Simulation summary

Q: What does DFT-r2SCAN give for ZrPd8In2 (C2/m)?
A: The number of 4d electrons per zirconium atom in filled states is 2.7, the occupied Zr 4d band center relative to the Fermi level is -3.12 eV, the number of 4d electrons per palladium atom in filled states is 9.3, the occupied Pd 4d band center relative to the Fermi level is -2.90 eV, the number of 5s electrons per indium atom in filled states is 1.1 and the occupied In 5s band center relative to the Fermi level is -6.35 eV.

Q: What does DFT-r2SCAN give for Y6Ir2Ge (Immm)?
A: The number of 4p electrons per germanium atom in filled states is 3.2 and the occupied Ge 4p band center relative to the Fermi level is -2.38 eV.

Task: estimate the DFT-r2SCAN result for CoZn13 (C2/m).
Answer: number of 3d electrons per cobalt atom in filled states 8.3, occupied Co 3d band center relative to the Fermi level -1.70 eV, number of 3d electrons per zinc atom in filled states 10 and occupied Zn 3d band center relative to the Fermi level -8.03 eV

Task: estimate the r2SCAN+rVV10 result for Tl3Br5Cl (C2/m).
Answer: number of 6s electrons per thallium atom in filled states 1.5, Tl 6s-band center vs. VBM (occupied states) -4.44 eV, number of 6p electrons per thallium atom in filled states 1.1, number of 4p electrons per bromine atom in filled states 5.3, Br 4p-band center vs. VBM (occupied states) -1.42 eV and number of 3p electrons per chlorine atom in filled states 5.4

Task: estimate the r2SCAN+rVV10 result for La6GeAs2S3 (C2/m).
Answer: number of 5d electrons per lanthanum atom in filled states 2.0, number of 4f electrons per lanthanum atom in filled states 0.2, occupied La 4f band center relative to the Fermi level -2.21 eV, number of 4s electrons per germanium atom in filled states 1.3, occupied Ge 4s band center relative to the Fermi level -7.56 eV and number of 4p electrons per germanium atom in filled states 3.0

Task: estimate the r2SCAN+rVV10 result for AgMn2GeTe4 (I-42m).
Answer: number of 4p electrons per germanium atom in filled states 2.2, number of 5s electrons per tellurium atom in filled states 1.8, occupied Te 5s band center relative to the Fermi level -11.76 eV, number of 5p electrons per tellurium atom in filled states 4.7 and occupied Te 5p band center relative to the Fermi level -3.18 eV

Task: estimate the DFT-r2SCAN result for BaSr2F7 (C2/m).
Answer: number of 5p electrons per barium atom in filled states 5.9, Ba 5p-band center vs. VBM (occupied states) -8.36 eV, number of 2p electrons per fluorine atom in filled states 5.7 and F 2p-band center vs. VBM (occupied states) -1.13 eV

Q: What does DFT-r2SCAN give for LiYSiO4 (Pnma)?
A: The number of 4d electrons per yttrium atom in filled states is 1.1, the Y 4d-band center vs. VBM (occupied states) is -2.68 eV, the number of 3p electrons per silicon atom in filled states is 0.9, the Si 3p-band center vs. VBM (occupied states) is -3.60 eV, the number of 2p electrons per oxygen atom in filled states is 5.1 and the O 2p-band center vs. VBM (occupied states) is -2.01 eV.